compound, symmetry, case, theory, result, experiment
tetragonal Sc2Hf2CoIrCu2, #115, biaxially strained by +4.5% in the (100) plane, r²SCAN, length of lattice vector c 6.703 Å; density 9.987 g/cm3; average nearest-neighbor distance ⟨dNN⟩ 2.720 Å; minimum first-shell coordination distance d_min of Hf 2.684 Å; maximum distance from Hf to its first-shell neighbors 3.477 Å; ε⊥ (normal to the (100) plane) -4.284 %, -
downeyite (selenious anhydride), -, -3.6% [100] uniaxial strain, r²SCAN+D3(BJ), length of lattice vector c 5.072 Å; density 4.291 g/cm3; average nearest-neighbor distance ⟨dNN⟩ 1.694 Å; minimum first-shell coordination distance d_min of O 1.637 Å; maximum distance from O to its first-shell neighbors 1.810 Å; mean transverse strain ε_trans 1.178 %, "unstrained SeO2 (selenolite, P42/mbc): density = 4.162 g/cm³; unstrained SeO2 (tetragonal, P42/mbc): a = 8.37, c = 5.062 Å"